Computed values

Task: estimate the HSE06 on r2SCAN geometries result for an O atom (bonded to 2 In and 1 Ga; to 3 In and 1 Ga without the defect; 2.38 Å from the defect) at interstitial H (charge +1; as a hydroxyl; nearest metals In at 2.5 Å, In at 2.6 Å, In at 2.7 Å, Ga at 2.7 Å and Zn at 3.0 Å) in amorphous In-Ga-Zn oxide (In:Ga:Zn = 5:1:6) (remark: such values missed their lab check; a learned potential made the glass; the sign means little, as η is near 1).
Answer: ¹⁷O quadrupolar coupling constant C_Q 4.38 MHz

Task: estimate the CCSD(T) with measured sublimation enthalpies and rev-vdW-DF2's formation energy of the solid result for the overall reaction WF₆(g) + (7/4) Si₂H₆(g) = WSi₂(s) + (3/2) SiF₄(g) + (21/4) H₂(g).
Answer: reaction enthalpy ΔH at T = 298 K -8.29 eV

Q: What does HSE06 on r2SCAN geometries give for I-substituted cubic ZnS (F-43m) ([I] = 8.0×10²⁰ cm⁻³, 3.12% of S sites) (regularly spaced neutral dopants, constrained to the pristine r2SCAN cell, no SO coupling) (remark: this method missed its lab check)?
A: The computed doping-induced band gap change between the host-like band edges is -0.091 eV.

Task: estimate the DD-PBE0 on HSE06 geometries result for a C–Al defect pair (CO–AlZr) in m-ZrO₂ (charge +2, spin 1/2, on the O site with 3 Zr at a mean 2.09 Å, about C1 symmetry, nucleus: O with 1 Al at 1.88 Å and 3 Zr at 2.19 to 2.30 Å, 2.72 Å from the atom with the most spin) (remark: the sign means little, as η is near 1).
Answer: ¹⁷O quadrupole coupling constant 0.92 MHz

Task: estimate the ωB97M-V/SMD//B3LYP-D4 with 12 explicit outer waters result for the aqueous complexation reaction Sn(H₃SiO₄)(H₂O)₃⁺ + H₃SiO₄⁻ = Sn(H₃SiO₄)₂(H₂O)₂⁰ + H₂O (ligand, in any protonation state: silicate) (remark: this method missed its lab check; the method's mean absolute error on like measurements is 2.5 log units).
Answer: log10 of the association constant at 25 °C 5.4 and ΔG° of reaction at 25 °C -30.6 kJ/mol

Q: What does LDA + Landauer transport give for Mn at the Σ3 (112) symmetric tilt boundary with a [1-10] tilt axis in fcc copper (on Cu sites, solute coverage 6.39 atoms/nm²) (remark: the same calculation in r2SCAN missed its lab check on pure metals' clean boundaries; what a magnetic solute adds depends strongly on the functional; may not be converged)?
A: The additional specific resistance due to the solute is 0.256 fΩ m², the RA product is 0.357 fΩ m², the 1 − T̄ (T̄ = mean electron transmission probability) is 28.8 % and the ballistic Landauer conductance per unit area is 0.8046 ×10¹⁵ S/m².

Q: What does HSE06 hybrid DFT give for a Pt dopant on a Hf site (PtHf) in HfZrO₄ (Pc) (polar orthorhombic phase, Hf and Zr in alternate (001) planes, charge -1, spin 1/2, about C1 symmetry, nucleus: Zr with 7 O at 2.03 to 2.28 Å, 3.22 Å from the atom with the most spin) (remark: hardly checked against measurements for such a metal; the isotropic part is numerically unsure by about 3 MHz; the isotropic part lacks core polarization)?
A: The isotropic component of the ⁹¹Zr hyperfine tensor is 3.54 MHz.

Task: estimate the HSE06 on r2SCAN geometries result for an O atom (bonded to 2 Ga and 1 Zn; 2.85 Å from the defect) at an O vacancy (charge 0; the missing O was bonded to 2 Ga and 1 Zn; nearest metals Ga at 1.4 Å, Ga at 1.6 Å, Zn at 2.3 Å, Ga at 2.8 Å and Ga at 3.2 Å) in amorphous Ga-Zn-O with Ga:Zn = 5:1 (remark: such values missed their lab check; a learned potential made the glass).
Answer: ¹⁷O quadrupolar coupling constant C_Q 5.52 MHz

Q: What does B3LYP-D4/C-PCM give for the first transition state in the aqueous cleavage of the Si-H bond of Si(SiH3)2(OH)-H (a cluster model of silicon) by NH2O⁻ (3 further explicit waters, etchant at 1 mol/L, associative path; at this point: Si-O forms and H transfer)?
A: The length of the Si–H bond to the leaving group is 1.521 Å, the magnitude of the imaginary vibrational frequency is 106 cm-1, the forming Si–O bond distance is 2.311 Å and the bond angle between the attacking and departing groups is 177 degrees.

Task: estimate the PBEsol ΔSCF on r2SCAN+rVV10 geometries result for an Al atom (in AlCl2; bonded to 2 Cl, and to 3 O of the surface) of the adsorbed product of the step O-H* + AlCl3 → O-AlCl2* + HCl on hydroxylated β-Ga₂O₃(010) surface with 5.8 terminal and 5.8 bridging OH groups per nm² (θ = 0.73 nm⁻²) (remark: not checked against measurements; the product may have lower forms).
Answer: ΔEB(Al 2p3/2) relative to Al bound to 3 Cl in AlCl₃(g) -2.87 eV

Q: What does LAK on r2SCAN geometries give for a Zn atom (bonded to 4 O; 3.40 Å from the defect) at an O vacancy with one H 3.4 Å away (charge -1; as H on metal; the missing O was bonded to 1 Ga and 3 Zn; the metals nearest to the vacant site are Zn at 1.5 Å, Ga at 1.6 Å, Zn at 2.8 Å, Zn at 3.3 Å and Zn at 3.4 Å) in amorphous In-Ga-Zn oxide (In:Ga:Zn = 1:1:2) (remark: such values missed their lab check; a learned potential made the glass; metals trap two of the electrons, and in HSE06 such forms are almost never as stable as charge +1)?
A: The zinc-67 quadrupolar coupling C_Q is 35.0 MHz.

Task: estimate the r2SCAN on HSE06 geometries result for a vacancy–Sr defect pair (VO–SrHf) in m-HfO₂ (charge +1, spin 1/2, on the O site with 3 Hf at a mean 2.08 Å, about C1 symmetry, nucleus: Hf with 7 O at 2.06 to 2.24 Å, 3.54 Å from the atom with the most spin) (remark: this charge is never the stable one; the isotropic part lacks core polarization).
Answer: ¹⁷⁷Hf isotropic hyperfine parameter a_iso -7.49 MHz and ¹⁷⁷Hf anisotropic hyperfine parameter b (A∥ = a + 2b) -0.19 MHz

Task: estimate the harmonic transition-state theory on RPBE//rev-vdW-DF2 result for *NH₃ + *F → *NH₂ + *HF on Ir(100) (remark: a lower minimum lies just before the saddle).
Answer: common logarithm of the rate constant of the forward reaction in s⁻¹ per site, at 200 °C and unit coverages 4.3, common logarithm of the rate constant of the forward reaction in s⁻¹ per site, at 300 °C and unit coverages 5.7 and common logarithm of the rate constant of the forward reaction in s⁻¹ per site, at 400 °C and unit coverages 6.6

Task: estimate the rev-vdW-DF2 result for TaI* dissociation to Ta* + I* on Al-terminated Al₃Ta(110) at a preadsorbed C density of 9.3 nm⁻² (A = 1.4 nm²) (remark: this method missed its lab check on clean surfaces' barriers; the layer has a lower arrangement that the search missed; the surface itself rearranges; counts from the reactant's rearranged layer; the search may have missed a lower arrangement of the layer; may include a further rebuilding of the surface).
Answer: change in apparent activation energy relative to the clean surface, both measured from the gas phase -2.46 eV

Task: estimate the binary-encounter-Bethe (BEB) theory on G0W0 levels//ωB97X-D3(BJ) result for gaseous Si(OMe)3(dmp) (name: (3-dimethylaminopropyl)trimethoxysilane) (remark: not checked against measurements).
Answer: Maxwell-averaged electron ionisation rate coefficient ⟨σv⟩ at Te = 2 eV 7.8e-16 m³/s, Maxwell-averaged electron ionisation rate coefficient ⟨σv⟩ at Te = 3 eV 6.3e-15 m³/s, Maxwell-averaged electron ionisation rate coefficient ⟨σv⟩ at Te = 5 eV 4.3e-14 m³/s and Maxwell-averaged electron ionisation rate coefficient ⟨σv⟩ at Te = 10 eV 2.3e-13 m³/s

Task: estimate the rev-vdW-DF2 result for an ordered monolayer of the carboxylic acid C9H18O2 (R-COOH → RCOO* + ½ H2, R = octyl) on bare W(110) (4.72 molecules per nm², 1 per cell) (remark: this kind of calculation missed its lab check; such changes were mostly too negative; a carboxylate has bent over, and binds through its carbon too).
Answer: work-function modification Δϕ due to the coating -1.18 eV